DFT (r2SCAN) gives CaFe₂Al (space group Pmma) a 3d-projected electron count per Fe site in the occupied bands of 6.8, a centroid of the occupied Fe 3d PDOS (E_F = 0) of -2.41 eV, a 3p-projected electron count per Al site in the occupied bands of 2.8 and a centroid of the occupied Al 3p PDOS (E_F = 0) of -2.12 eV. DFT (r2SCAN) gives La4Fe3Al16 (space group P4/mmm) an average Bader charge of La of 1.03 e, an average Bader charge of Fe of -2.31 e and an average Bader charge of Al of 0.17 e. DFT (r2SCAN) predicts that Ba₂Pd₆GeTe (space group C2/m) has an electric field gradient V_zz at Ba of 3.81 ×10²¹ V/m², an asymmetry parameter η of the Ba EFG tensor of 0.93, a Ba NQCC (absolute value) of 21.8 MHz, a position of the highest-frequency peak in the barium NQR spectrum of 12.4 MHz, an electric field gradient V_zz at Ge of -10.2 ×10²¹ V/m² and an asymmetry parameter η of the Ge EFG tensor of 0.73. DFT (r2SCAN) predicts that Cu₃Zn₂Al₂ (space group R3̄m) has an Al NQCC (absolute value) of 4.92 MHz and a position of the highest-frequency peak in the aluminum NQR spectrum of 1.48 MHz.